With r2SCAN+SOC, we obtain for HfSn2Te6 (P-3m1, no. 164) (+1% biaxial strain in the (0001) plane) a DOS near EF (about ±0.2 eV) of 0.233 states/eV per atom.
With hybrid DFT (HSE06), we obtain for Pd3Au (I4/mmm, no. 139) (-1.5% biaxial strain in the (100) plane) a DOS near EF (about ±0.2 eV) of 0.876 states/eV per atom, an avg. Fermi velocity vF of 3.856 10⁵ m/s, a strain energy Es of -0.677 meV/atom and an average in-plane stress (σxx + σyy)/2 (tensile > 0) of 0.661 GPa.
Calculations on CaLaIn4 (Imm2, no. 44) (-2% uniaxial strain along [100]) with BEEF-vdW yield a DOS near EF (about ±0.2 eV) of 0.574 states/eV per atom, a strain energy Es of 2.172 meV/atom and a σ (uniaxial, tension positive) of -1.214 GPa.
Calculations on PdAu7 (Fm-3m, no. 225) with HISS yield a DOS near EF (about ±0.2 eV) of 0.210 states/eV per atom.
With AM05, we obtain for In4AlAs3Sb2 (R3m, no. 160) (+0.75% biaxial strain in the (0001) plane) a DOS near EF (about ±0.2 eV) of 0.041 states/eV per atom.
Calculations on PdNi2InSb (P3m1, no. 156) with MS-PBEl yield a DOS near EF (about ±0.2 eV) of 0.506 states/eV per atom.
With HSE03+SOC, we obtain for SnSTe (P63mc, no. 186) (+2% uniaxial strain along [1-100], other dimensions held) a DOS near EF (about ±0.2 eV) of 0.143 states/eV per atom.
Calculations on Sc2AlGa (P4/mmm) (on the lattice of Sc2ZnGa) with rev-vdW-DF2 yield a DOS near EF (about ±0.2 eV) of 0.414 states/eV per atom and an avg. Fermi velocity vF of 3.797 10⁵ m/s.
With MS2, we obtain for Nb2Al3 (Fdd2, no. 43) a DOS near EF (about ±0.2 eV) of 0.577 states/eV per atom.
Calculations on TiAg2Al (Fm-3m, no. 225) with r2SCAN+SOC yield a DOS near EF (about ±0.2 eV) of 0.503 states/eV per atom.
Calculations on beta-tungsten (+1% uniaxial strain along [110], other dimensions held) with DFT (LDA) yield a DOS near EF (about ±0.2 eV) of 0.321 states/eV per atom.
With AM05, we obtain for TiAu4 (I4/m, no. 87) (+2.4% biaxial strain in the (110) plane) (remark: doubtful: the average over energy may be far from the value at the Fermi level itself, and can even change the other way) a DOS near EF (about ±0.2 eV) of 0.711 states/eV per atom.
With DFT (r2SCAN), we obtain for EuGe2-type barium disilicide (at 1 GPa) a DOS near EF (about ±0.2 eV) of 0.292 states/eV per atom, an avg. Fermi velocity vF of 5.721 10⁵ m/s, an isotropic shear modulus μ (Hill approximation) of 42.96 GPa, an E_Hill of 103.9 GPa, a C11 of 128.0 GPa and a C12 of 35.96 GPa.
Calculations on Mg2Zr2Al (I4/mmm, no. 139) with OFR2 yield a DOS near EF (about ±0.2 eV) of 0.631 states/eV per atom.
Calculations on LaCuAgGe2 (I-4m2, no. 119) with optB88-vdW yield a DOS near EF (about ±0.2 eV) of 0.274 states/eV per atom.
With SCAN, we obtain for TaMo2W3 (P4/mmm) a DOS near EF (about ±0.2 eV) of 0.417 states/eV per atom.
Calculations on Zr4P2Se3S (Pm, no. 6) (-1.5% uniaxial strain along [100]) with HSE06+D3(BJ) (remark: doubtful) yield a DOS near EF (about ±0.2 eV) of 0.261 states/eV per atom.
Calculations on ZrPd2Ag (I4/mmm, no. 139) with r2SCAN+SOC yield a DOS near EF (about ±0.2 eV) of 0.389 states/eV per atom and an avg. Fermi velocity vF of 5.312 10⁵ m/s.
Calculations on ScPt2Ni (P4/mmm, no. 123) with DFT (PBEsol) yield a DOS near EF (about ±0.2 eV) of 0.747 states/eV per atom, an avg. Fermi velocity vF of 3.075 10⁵ m/s, a spin polarization near the Fermi level of -28.94 %, an isotropic shear modulus μ (Hill approximation) of 99.26 GPa, an E_Hill of 256.6 GPa and a C11 of 303.5 GPa.
With r2SCAN-L, we obtain for TiAgCu4 (F-43m, no. 216) a DOS near EF (about ±0.2 eV) of 0.689 states/eV per atom.
With DFT (r2SCAN), we obtain for CaTi2Ir2 (I4/mmm, no. 139) (at 5 GPa) a DOS near EF (about ±0.2 eV) of 0.765 states/eV per atom.
Calculations on MgLaScIn (F-43m, no. 216) with DFT (r2SCAN) yield a DOS near EF (about ±0.2 eV) of 0.725 states/eV per atom, an avg. Fermi velocity vF of 2.901 10⁵ m/s, a polarization-averaged intraband plasma energy of 2.480 eV and a direction-averaged ρλ of 24.06 10⁻¹⁶ Ω m².
With HISS, we obtain for LuCo2Ge2 (I4/mmm, no. 139) (+3% uniaxial strain along [001], other dimensions held) a DOS near EF (about ±0.2 eV) of 0.201 states/eV per atom, a strain energy Es of 10.88 meV/atom and a σ (uniaxial, tension positive) of 7.470 GPa.
With AM05, we obtain for NbV2Si (Ama2, no. 40) a DOS near EF (about ±0.2 eV) of 1.341 states/eV per atom.